DFT results

IrPdSi2 (space group Pmn21) (-3% biaxial strain in the (001) plane) was studied in PET-MAD-S 1.6 (machine-learned potential), where its volume equals 13.9 Å³/atom. PbSb4Te7 (space group P-3m1, trigonal) was studied in DFT-LDA, where its volume equals 31.4 Å³/atom.